Simulation summary

r2SCAN+rVV10 predicts that polar o-HfO2 (110) (bulk Pmn2_1, free-standing slab, 2 cation layers) (indexed with a = 3.4 Å, b = 5.1 Å, c = 3.8 Å, no adsorbates) (remark: not checked against measurements) has a diagonal component of the surface stress tensor along the 7.23 Å cell edge (tension positive) of 5.05 N/m, a tension-positive surface stress at right angles to the cell's 7.23 Å side of 4.35 N/m and a surface shear stress magnitude along the 7.23 Å cell vector of 0.68 N/m.